Calculated properties

1. hexagonal ordered AlSe0.5S0.5 (P-6m2, no. 187), point defect Hg_Al (next to 1 Al and 3 S), 1 out of 16: DFT (LDA) (remark: doubtful: it includes the strain energy of another functional's geometry) substitution energy 1.67 eV
2. BiSbS3, Sn substituting for Bi in a sheet, 1 in 4: vdW-DF-cx (remark: doubtful: it includes the strain energy of another functional's geometry) substitution energy 0.15 eV
3. rhombohedral ordered Ga0.5Al0.5As0.5Sb0.5 (R3m, no. 160), point defect Ge_Al, 1 out of 7: DFT-PBE substitution energy 1.33 eV
4. fcc technetium, point defect Mn_Tc, 1 out of 27: DFT-PBE substitution energy 0.22 eV
5. monoclinic Th3B2C3 (P2/m, no. 10), point defect S_B, 1 out of 8: DFT-PBEsol substitution energy -1.18 eV
6. cubic Al4Ru3Ni (Im-3m, no. 229), point defect Pt_Ni, 1 out of 4: PET-OMat-S (machine-learned potential) substitution energy -0.93 eV
7. D022 TiAl3 (I4/mmm), Zr substituting for Ti, 1 in 9: DFT-r2SCAN substitution energy -0.08 eV
8. NiCuAl2 (P2/m), Zn substituting for Al (next to 6 Al, 2 Cu and 4 Ni), 1 in 16: DFT-PBEsol substitution energy 0.32 eV